With DFT-PBEsol, we obtain for HfTiSi₂O₈ (#71) an energy of formation of -2.97 eV/atom. With SevenNet-l3i5 (machine-learned potential), we obtain for a sheet of VFeCl6 an energy of formation of -1.03 eV/atom. With PET-OMat-S (machine-learned potential), we obtain for PtCo₂NiSi₈ (#160) an energy of formation of -0.42 eV/atom. Calculations on CuScO2 (P4/mmm) with DFT (LDA) yield an energy of formation of -2.16 eV/atom. Calculations on half-Heusler TiNiGe (#216) with DFT-PBEsol yield an energy of formation of -0.75 eV/atom. With PET-MAD-S 1.6 (machine-learned potential), we obtain for SrCdSn₂ (#38) an energy of formation of -0.30 eV/atom. Calculations on MoAsI (Pnma) with PBE+D3(BJ) yield an energy of formation of -0.08 eV/atom. Calculations on Ca₂Ru₂N₃F₃ (#42) with SCAN (remark: doubtful: it includes the strain energy of another functional's geometry) yield an energy of formation of -1.39 eV/atom. Calculations on ZrNbSe₄ (#164) with PET-MAD-S 1.6 (machine-learned potential) (remark: doubtful: it includes the strain energy of another functional's geometry) yield an energy of formation of -1.21 eV/atom. Calculations on Ga₄P₃As (#38) with r²SCAN+D4 yield an energy of formation of -0.50 eV/atom. With SCAN, we obtain for CrMnV₂O₈ (#12) (remark: doubtful: it includes the strain energy of another functional's geometry) an energy of formation of -2.47 eV/atom. Calculations on MgNiS₂ (#227) with PET-OMat-S (machine-learned potential) yield an energy of formation of -0.71 eV/atom. With DFT-r2SCAN, we obtain for BaCaTi₂O₆ (#38) (remark: doubtful: it includes the strain energy of another functional's geometry) an energy of formation of -3.42 eV/atom. Calculations on Sn₃Si₄C₅Ge₂ (#8) with DFT-r2SCAN yield an energy of formation of 0.38 eV/atom. With MACE-MPA-0 (machine-learned potential), we obtain for VW₄GeSi₉ (#107) an energy of formation of -0.33 eV/atom. Calculations on In₄B₂N₃P₃ (#156) with rev-vdW-DF2 yield an energy of formation of 0.17 eV/atom. Calculations on IrCoNiAl3 (P3m1) with DFT-PBEsol yield an energy of formation of -0.72 eV/atom. Calculations on GeSi₄ (#160) with DFT-PBEsol yield an energy of formation of 0.01 eV/atom. Calculations on Pb₃Si₅C₄ (#156) with LAK (remark: doubtful: it includes the strain energy of another functional's geometry) yield an energy of formation of 0.83 eV/atom. Calculations on Cd₇S₄Se₃ (#160) with DFT-r2SCAN yield an energy of formation of -0.77 eV/atom. Experimentally, IrSi (Pnma) has a formation enthalpy of -133.89 kJ/mol. Calculations on iridium monosilicide (#221) with DFT-PBE yield an energy of formation of -0.19 eV/atom. Calculations on Hf3TiO8 (P-43m) with rSCAN (remark: doubtful: it includes the strain energy of another functional's geometry) yield an energy of formation of -3.77 eV/atom. With MACE-MPA-0 (machine-learned potential), we obtain for WSSe (P-3m1) (remark: doubtful: it includes the strain energy of another functional's geometry) an energy of formation of -0.65 eV/atom. With MACE-MPA-0 (machine-learned potential), we obtain for Nb₄TiC₂N₃ (#187) an energy of formation of -0.72 eV/atom.